Computed values

formula & case & functional & remark & result \\
\hline
Sn substituting for one Ti atom at a depth of 3.1 Å in Si/Ti-terminated TiSi(210) & lattice constants b < c < a & rev-vdW-DF2 & this method missed its lab check on pure metals & impurity formation energy E_form for Sn in place of Ti, relative to the elemental solids α-Sn and Ti 3.84 eV; segregation energy relative to the equivalent site 5.1 Å below the surface (negative if this site is favored) -0.72 eV \\
Mg-for-Si substitution at one site 0.3 Å below the Si-terminated C49-TiSi2(021) surface & a shortest, c intermediate, b longest axis & r2SCAN+rVV10 on rescaled rev-vdW-DF2 geometries & the same calculation in rev-vdW-DF2 missed its lab check on pure metals; the real surface would probably be partly covered by its own adatoms & formation energy of substitutional Mg on the Si site (referenced to the elemental solids) 0.13 eV; segregation energy relative to the equivalent site 5.1 Å below the surface (negative if this site is favored) -1.04 eV \\
Co in place of one Ru atom 0.7 Å below the Ru(10-10) surface & - & BEEF-vdW on rescaled rev-vdW-DF2 geometries & the same calculation in rev-vdW-DF2 missed its lab check on pure metals; its moment differs between functionals, so its structure may too & substitutional formation energy referenced to ferromagnetic solid Co and to solid Ru 0.13 eV \\
Zr in place of one N atom 0.8 Å below the N-terminated ε-TaN(10-11) surface & Zr relaxes off the site & rev-vdW-DF2 & this method missed its lab check on pure metals & E_f(Zr_N) with μ_Zr from bulk Zr and μ_N = E(NH3, g) − 3/2 E(H2) 1.97 eV \\